Sc2In2AlN5 (space group C2/m), (100) surface, 13.7 Å film by r2SCAN meta-GGA => surface energy γ 2.77 J m-2
MoGeSi (space group I4mm), (100) slab, 11.5 Å film by DFT (PBE) => DOS within ~0.2 eV of EF 0.602 states/eV per atom
PtPdTe2 (space group R3m), (11-20) slab, 4.0 Å film by PET-OMAD-S (machine-learned potential) => surface energy γ 0.64 J m-2
TiTaC2 (space group P4/mmm) by revPBE => DOS within ~0.2 eV of EF 0.291 states/eV per atom, average electron speed at the Fermi level 7.064 10⁵ m/s
ordered Ga0.25Al0.75P0.5As0.5 (space group P1), neutral antisite Al on the Ga sublattice, 32-atom cell by DFT (PBE) => calculated widest DOS gap near the Fermi level EF 1.442 eV, calculated gap between the highest occupied and lowest unoccupied levels 1.442 eV
FeMoAs2 (space group Pmn21), (100) surface, 5.0 Å film by DFT (PBE) => surface energy γ 1.07 J m-2
InBAl2P4 (space group Pmm2) by DFT (PBEsol) => cell parameter a 3.709 Å, lattice parameter b 7.600 Å, lattice constant c 5.364 Å, ρ 3.333 g cm⁻³, ⟨dNN⟩ 2.197 Å, average P nearest-neighbor distance 2.108 Å
BiSb3Se2Te4 (space group Cm), sheet, 2 layers by PBE+D3(BJ) => ⟨dNN⟩ 2.985 Å, out-of-plane distance between the outermost atoms 17.02 Å, mean interlayer distance 9.891 Å
Ge7Sn (space group P3m1), Sb substituting for Ge (site 6 of 7), 1 in 28 by r2SCAN meta-GGA (remark: doubtful: it includes the strain energy of another functional's geometry) => energy of substitution 0.57 eV
ordered Hf0.5Ti0.5Si2 (space group Amm2) by DFT (PBEsol) => DOS within ~0.2 eV of EF 0.240 states/eV per atom
Mg3O2Se (space group P-3m1) by DFT (PBE) => cell parameter a 3.308 Å, lattice constant c 8.266 Å, ρ 3.899 g cm⁻³, ⟨dNN⟩ 2.306 Å, separation of the closest pair of atoms 2.247 Å
ordered Mg0.5Zn0.5O (space group P4/mmm), (110) slab, 10.6 Å film by rigid-ion Morse (force field) => surface energy γ 1.05 J m-2
InZnScO4 (space group R3m) by r2SCAN meta-GGA => me* 0.29 mₑ
Au3In (space group Pmmn) by DFT (PBEsol) => DOS within ~0.4 eV of EF 0.306 states/eV per atom
Zn3HgMg2O6 (space group C2) by DFT (PBEsol) => V/N 12.6 A^3/atom
fcc nickel, neutral O interstitial, 27-atom cell by DFT (PBE) => DOS within ~0.4 eV of EF 1.507 states/eV per atom, spin polarisation in the vicinity of the Fermi level -68.59 %, maximum local spin moment 0.694 Bohr magnetons